DFT results

We ran vdW-DF-cx on a (010) slab of NiO4W (space group P21/c, monoclinic) (4.7 Å thick) and found that its magnetic moment per atom is 0.33 Bohr magnetons per atom. We ran DSH on Au2BrI (space group Cmme) and found that its calculated max. energy gap near EF is 2.907 eV and its calculated electronic gap between occupied and empty levels is 2.907 eV. We ran HSE06 on Cd5SSeTe3 (space group R3m, rhombohedral) and found that its calculated smallest valence-to-conduction band gap at the same k-point is 0.996 eV. When the Ta_Cu defect in Cu2OTi4 (space group Fd-3m, cubic) (substituted fraction x = 1/8) is calculated with r2SCAN, the substitutional energy is 1.22 eV. We ran HSE12 on a film, in (110) orientation, of RuV4W (thickness ≈ 8 Å) and found that its calculated band gap is 0.00 eV. We ran HSE06 on a film, in (100) orientation, of AgCaPdSi2 (thickness ≈ 10 Å, Au substituted for the outermost Ag) and found that its DOS within ~0.2 eV of EF is 0.390 states/eV per atom. We ran r2SCAN on Al3Ga5N4P4 (space group Pm, monoclinic) and found that its a-axis length is 6.072 Å, its lattice constant b is 3.500 Å and its c lattice constant is 11.53 Å. We ran HSE06 on the neutral Va_Ir defect in Al3IrMg2 (space group R-3m, rhombohedral) (calculated in a cell of 24 atoms) and found that its DOS within ~0.4 eV of EF is 0.280 states/eV per atom. When MnNi6Pd (space group P-6m2, hexagonal) is calculated with PBEsol, the calculated band gap is 0.00 eV. When F3HMgRb2 (space group Immm, orthorhombic) is calculated with r2SCAN, the ΔHf is -2.59 eV atom⁻¹. When the (001) surface of WIr2Al8 (space group Immm) (11.0 Å film) is calculated with r2SCAN+SOC, the electron work function is 4.79 eV. When a (100) slab of Co2Ge2Y (space group P4/nmm, tetragonal) (4.0 Å thick) is calculated with r2SCAN (remark: doubtful), the DOS within ~0.2 eV of EF is 0.868 states/eV per atom.